| Formula | Space group | Case | Method | Remark | Result |
|---|---|---|---|---|---|
| NpNbC2 | R-3m, no. 166 | - | DFT-r2SCAN | - | maximum local moment m_max 2.46 Bohr magnetons; volume magnetization μ_0M 0.00 T; magnitude of the spin polarization at the Fermi level 0.00 %; energy of the lowest non-ferromagnetic order relative to the ferromagnetic state -16 meV per magnetic atom |
| MgZnBe2Te4 | I-4 | - | HSEsol | - | calculated energy gap 2.71 eV |
| Cs2AgYCl6 | Fm-3m, no. 225 | - | DD-RSH-CAM with spin-orbit coupling | - | calculated energy gap 7.56 eV |
| Ti5W4Al2B4C5 | P63/mmc | (10-10) surface | DFT-PBEsol | - | surface energy γ 2.66 J/m² |
| Fe3NiAl4 | Pmma | - | DFT-r2SCAN | - | formation energy from the elements -0.33 eV atom⁻¹ |
| Pr2IrAg | P4/mmm, no. 123 | - | DFT-r2SCAN | 4f moments left out | total magnetic moment per atom 0.00 μ_B/atom |
| Na7Be8MnSiO4(AsO4)7 | P1 | - | DFT-r2SCAN | - | modulus of rigidity 42 GPa; Young's modulus 105 GPa |
| CsScS2 | P3121, no. 152 | - | DFT-r2SCAN | - | ρ 2.87 g/cm³; energy above the lowest-energy combination of other phases 112 meV atom⁻¹; cohesive energy 4.51 eV atom⁻¹ |
| Tc7CN2 | P-6m2, no. 187 | - | DFT-r2SCAN | - | total magnetic moment per atom 0.00 μ_B/atom |
| SrCuSi | P63/mmc, no. 194 | - | DFT-r2SCAN | - | formation energy from the elements -0.38 eV atom⁻¹ |
| TiMo2Au | P4/nmm | - | DFT-r2SCAN | - | B_0 209 GPa |
| SrHf(BO3)2 | R-3, no. 148 | (01-12) face | r2SCAN+rVV10 | - | ionization energy (IE) calculated with a semilocal XC functional 7.73 eV; EA (semi-local DFT) 1.88 eV |
| Li2PrBO4 | I-42m, no. 121 | (301) face | DFT-r2SCAN | - | surface energy γ 0.97 J/m² |
| Sr3CuO2(O2)2 | P21/c, no. 14 | - | r2SCAN+U+rVV10 | - | total magnetic moment per atom 0.00 μ_B/atom |
| Al17O21N3 | Cm, no. 8 | - | r2SCAN+rVV10 | - | total magnetic moment per atom 0.00 μ_B/atom |
| Y6BeC5 | P63/mcm, no. 193 | - | r2SCAN+rVV10 | - | ρ 4.82 g/cm³; energy above the lowest-energy combination of other phases 37 meV atom⁻¹; cohesive energy 6.11 eV atom⁻¹; D(E_F) 0.08 per eV per atom |
| Nb4WReB4 | P4/m, no. 83 | - | DFT-r2SCAN | - | B_0 293 GPa |
| C12As4N12BrF31 | P1, no. 1 | (1-10) face | r2SCAN+rVV10 | - | surface energy γ 0.15 J/m² |
| KCu5Si3 | Cmcm, no. 63 | (010) face | DFT-r2SCAN | - | surface energy γ 0.85 J/m² |
| Mo2Tc2C3 | P63/mmc, no. 194 | (20-21) face | DFT-PBEsol | - | surface energy γ 3.42 J/m² |
| MnPO4 | C2/c | - | harmonic phonons (r2SCAN+U, with PBEsol+U's Born charges) | - | lowest ω_opt(Γ) (r2SCAN+U, < 0 if imaginary) 145 cm-1; r2SCAN+U maximum zone-center phonon frequency without the nonanalytic correction 1134 cm-1; lowest vibrational frequency among modes that double the unit cell (r2SCAN with Hubbard U, negative for an unstable mode) 88 cm-1; largest imaginary phonon frequency (r2SCAN+U, reported as negative, 0 if none) 0 cm-1; maximum phonon frequency ω_max calculated with r²SCAN+U 1156 cm-1; average vibrational frequency from r2SCAN with a Hubbard U correction 499 cm-1 |
| RbK2PrV2O8 | P-3m1 | - | DFT-HSE06 | 4f levels left out | calculated lowest direct bandgap 5.06 eV; bandgap calculated with spin–orbit coupling (SOC) 4.96 eV |
| α-MnMoO4 | C2/m | - | r2SCAN+U | - | maximum local moment m_max 4.16 Bohr magnetons; volume magnetization μ_0M 0.00 T; energy of the lowest non-ferromagnetic order relative to the ferromagnetic state -4 meV per magnetic atom |
| Y3Ni2CuSi5S | Pmmn, no. 59 | - | DFT-r2SCAN | - | ρ 5.19 g/cm³; cohesive energy 5.28 eV atom⁻¹; D(E_F) 0.235 per eV per atom |
| AgCuBeSiTe4 | I-4, no. 82 | - | r2SCAN+rVV10 | - | volume per atom 26.1 Å^3/atom |
| CoTe3 | Im-3, no. 204 | (100) face, slab: large | DFT-r2SCAN | - | hydrogen adsorption energy calculated with the r²SCAN functional 0.32 eV |
| Zr4GeN2 | Cmcm, no. 63 | (110) face | DFT-r2SCAN | - | work function φ 2.76 eV |
| HgGeSe | P21/m | (100) surface | r2SCAN+rVV10 | - | surface energy γ 0.37 J/m² |
| monoclinic barium carbonate | - | - | r2SCAN+rVV10 | - | total magnetic moment per atom 0.00 μ_B/atom |
| Ca2Al2Ge2Te | P3m1, no. 156 | - | DFT-HSE06 | - | calculated energy gap 0.33 eV |
| Cd5(SH)S4Br | Pmn21, no. 31 | - | HSE06+D3 | - | formation energy from the elements -0.69 eV atom⁻¹ |
| Th3Te | Pbcm, no. 57 | - | DFT-r2SCAN | - | volume per atom 32.8 Å^3/atom |